We ran transition-state theory on optB88-vdW//r²SCAN+rVV10 (no better than guessing on published processes) on the initial uptake of bis(2,4-dimethylpentadienyl)ruthenium after the inhibitor aniline (100 Pa; a layer with a one-molecule gap in each cell wherever it stays) on bare Ru(0001) versus amorphous Si3N4 with surface densities of 4.3 nm⁻² NH2 and 4.3 nm⁻² NH (under 10 Pa of precursor) (remark: r2SCAN+rVV10 missed its lab check on sticking probabilities; first steps on ideal surfaces, not a film's selectivity; one patch of a glass that a learned potential made; the slab has a lower form; this approach missed its lab check on selectivity; uptake on Ru(0001) may be too high) and found that its decadic logarithm of the uptake rate ratio r(Ru(0001))/r(Si3N4) at 150 °C is 10.4, its decadic logarithm of the uptake rate ratio r(Ru(0001))/r(Si3N4) at 250 °C is 8.1 and its decadic logarithm of the uptake rate ratio r(Ru(0001))/r(Si3N4) at 350 °C is 6.8.